Relaxed structures from a DFT study of C on O's site next to W on Hf's site in HfO2 (P21/c); on the O site with 4 Hf at a mean 2.20 Å

They can include metastable forms, forms that only their symmetry keeps from distorting, and reference structures, such as a clean host or a free molecule. Many lattices were held, and may come from another functional. Learned potentials proposed many of the starting structures, and made any amorphous part.

A supercell with the defect (1 C, 47 Hf, 95 O and 1 W atoms, charge +1, net moment 1 μB), relaxed in HSE06:
144
Lattice="-4.2489 10.3633 -5.2169 4.2489 10.3633 5.2169 11.0918 -5.1816 -5.2374" pbc="T T T"
Hf 7.754 5.412 -8.913
O 6.167 6.502 -7.952
O 6.61 3.837 -7.742
O 6.651 9.021 -7.728
O 8.447 0.877 -7.053
O 3.384 6.033 -7.073
O 8.47 6.041 -7.036
O 8.462 11.221 -7.04
Hf 5.093 10.142 -6.753
Hf 5.092 4.971 -6.718
Hf 7.331 2.381 -6.275
Hf 2.205 7.549 -6.315
Hf 7.308 7.562 -6.307
O 9.018 -1.723 -6.032
O 3.903 3.474 -6.025
O 9.022 3.472 -6.025
O 3.918 8.636 -6.031
O 9.024 8.64 -6.039
O -1.231 8.669 -6.012
O 10.847 1.256 -5.357
O 10.85 6.449 -5.351
O 10.799 11.66 -5.377
O 10.872 -3.957 -5.349
O 5.754 1.25 -5.338
O 0.631 6.441 -5.349
O 5.741 6.432 -5.338
O 0.631 11.618 -5.336
O 5.802 11.621 -5.33
O 6.223 3.929 -5.115
O 1.104 9.1 -5.115
O 6.22 9.107 -5.111
O 8.059 1.715 -4.42
O 2.946 6.887 -4.441
O 8.046 6.918 -4.419
O -2.175 12.083 -4.412
O 2.946 12.076 -4.43
O 8.125 12.158 -4.432
Hf 9.769 8.002 -4.152
W 9.745 13.227 -4.151
Hf 9.764 -2.382 -4.15
Hf 4.649 2.806 -4.139
Hf 9.777 2.81 -4.148
Hf -0.46 7.989 -4.146
Hf 4.651 7.992 -4.141
Hf -0.455 13.172 -4.14
Hf 4.654 13.17 -4.145
Hf 6.877 0.205 -3.693
Hf 11.984 0.209 -3.719
Hf 1.759 5.397 -3.699
Hf 6.88 5.403 -3.693
Hf 11.985 5.407 -3.72
Hf 1.762 10.578 -3.7
Hf 6.88 10.578 -3.687
Hf 11.989 10.601 -3.738
Hf 6.844 15.772 -3.725
O 8.645 14.61 -3.473
O 8.591 -0.888 -3.416
O 3.475 4.306 -3.414
O 8.599 4.316 -3.425
O -1.65 9.476 -3.399
O 3.475 9.486 -3.414
O 8.602 9.526 -3.434
O 3.486 14.673 -3.42
C 10.23 11.868 -2.893
O 5.314 1.333 -2.73
O 10.417 1.334 -2.739
O 0.187 6.516 -2.732
O 5.31 6.525 -2.728
O 10.423 6.525 -2.738
O 0.191 11.694 -2.725
O 5.305 11.705 -2.735
O 5.319 16.875 -2.743
O 5.782 -1.339 -2.502
O 0.665 3.849 -2.497
O 5.789 3.848 -2.508
O 10.908 3.846 -2.517
O 0.671 9.029 -2.502
O 5.797 9.044 -2.511
O 10.891 9.046 -2.509
O 0.671 14.209 -2.507
O 5.803 14.215 -2.512
O 2.505 0.881 -1.816
O 7.627 0.864 -1.815
O 7.614 6.047 -1.81
O 12.723 6.044 -1.826
O 2.502 6.057 -1.82
O 2.502 11.239 -1.815
O 7.584 11.211 -1.801
O 2.507 16.42 -1.826
Hf 4.218 -0.214 -1.531
Hf -0.905 4.965 -1.532
Hf 4.218 4.964 -1.534
Hf 9.331 4.967 -1.543
Hf 9.323 10.143 -1.512
Hf -0.883 10.151 -1.525
Hf 4.217 10.152 -1.529
Hf -0.905 15.332 -1.536
Hf 4.221 15.325 -1.533
Hf 1.33 2.378 -1.086
Hf 6.447 2.373 -1.094
Hf 11.551 2.378 -1.126
Hf 1.329 7.555 -1.091
Hf 6.433 7.556 -1.089
Hf 11.549 7.564 -1.103
Hf 1.327 12.744 -1.091
Hf 6.439 12.739 -1.086
Hf 1.33 17.902 -1.099
O 13.31 3.413 -0.826
O 3.043 3.465 -0.803
O 8.177 3.451 -0.818
O 3.045 8.645 -0.804
O 8.155 8.628 -0.813
O 3.041 13.832 -0.806
O 4.87 6.435 -0.119
O 9.988 6.433 -0.121
O 4.871 11.622 -0.116
O 0.231 3.917 0.113
O 5.361 3.92 0.1
O 10.488 3.925 0.095
O 0.24 9.114 0.108
O 5.35 9.105 0.116
O 10.468 9.094 0.11
O 0.236 14.312 0.101
O 5.349 14.29 0.105
O 0.164 19.409 0.2
O 2.062 6.903 0.801
O 7.18 6.899 0.792
O 12.313 6.866 0.772
O 2.065 12.09 0.799
O 7.186 12.082 0.794
O 2.086 17.242 0.761
Hf 3.781 7.986 1.079
Hf 8.889 7.989 1.075
Hf 3.782 13.176 1.079
Hf 6.009 5.392 1.51
Hf 6.007 10.584 1.522
O 2.61 4.312 1.801
O 2.608 9.494 1.808
O 7.722 9.492 1.801
O 2.603 14.676 1.811
O 4.447 6.512 2.484
O 4.434 11.699 2.495
O 4.913 9.036 2.75
Hf 3.345 10.162 3.675
